| Compound | Space group | System | Theory | Remark | ω_max(Γ) [1/cm] |
|---|---|---|---|---|---|
| Sn2GeS2Se4 | P3m1 | - | PET-OMAD-S+D3(BJ) (machine-learned potential) | doubtful: it relaxed to a cell whose proportions differ from the given one's by over 8%; without LO-TO splitting | 320 |
| InAsS3Se | P1, No. 1 | - | r2SCAN meta-GGA | without LO-TO splitting | 402 |
| 2H-AlP | - | +1.6% biaxial strain parallel to (0001) | DFT (PBEsol) | without LO-TO splitting | 419 |
| La2NiZn | Amm2, No. 38 | - | DFT (PBEsol) | without LO-TO splitting | 182 |